ClH$_{2}$HgN (No. 51) (-1% uniaxial strain along [010]) was studied in DFT-LDA (remark: without LO-TO splitting), where its ω$_{max}$(Γ) equals 3118 1/cm. Co$_{4}$FeGe$_{3}$ (No. 123) was studied in MACE-MPA-0 (machine-learned potential), where its C$_{44}$ equals 62.59 GPa and its Poisson's ratio from the Hill-averaged bulk and shear moduli equals 0.376. Within PET-OMat-S (machine-learned potential), Ga$_{5}$IrTi$_{3}$ (No. 189) is found to have a lowest Γ-point phonon frequency excluding acoustic modes (imaginary reported as negative) of 101.2 1/cm. Within hybrid DFT (HSE06), orthorhombic cesium lead bromide (-0.8% uniaxial strain along [010]) is found to have a computed VBM–CBM gap of 3.76 eV. Within DFT (PBEsol), TlHBr (Immm) (remark: doubtful) is found to have a lowest Γ-point phonon frequency excluding acoustic modes (imaginary reported as negative) of -166.5 1/cm. Within PET-MAD-S 1.6 (machine-learned potential), Cs$_{2}$HgPo$_{2}$ (No. 12) (+0.5% uniaxial strain along [001]) is found to have an atomic volume of 52.1 Å³ per atom. Within SCAN+rVV10, KCdSbBrCl5 (P1) (remark: doubtful) is found to have an electron effective mass of 1.13 m₀. Within hybrid DFT (HSE06), Al$_{3}$Cu$_{4}$Ti (No. 139) (remark: doubtful: it relaxed to a cell whose proportions differ from the given one's by over 8%) is found to have an electronic density of states near the Fermi level (within about 0.2 eV) of 0.267 states/eV per atom.